Simulation summary

Compound; Space group; System; Theory; Result
RuPd4AlI2; I4/mmm, No. 139; -; PBE; density of states within about 0.2 eV of the Fermi energy 0.827 states/eV per atom
tetragonal dimanganese arsenide; P4/nmm, No. 129; (001) face, 12.6 Å thick film; PBE; "density of states within about 0.2 eV of the Fermi energy 1.034 states/eV per atom; electron spin polarization in an energy window around EF -40.52 %; max. atomic spin moment ms 3.307 μB"
silver subfluoride (Ag2F); -; (11-20) face, 7.4 Å thick film; r2SCAN; density of states within about 0.2 eV of the Fermi energy 0.135 states/eV per atom
FeGa2S4; P-3m1; sheet, 2 layers; LDA (VWN); "density of states within about 0.2 eV of the Fermi energy 0.657 states/eV per atom; electron spin polarization in an energy window around EF -43.79 %; max. atomic spin moment ms 3.170 μB"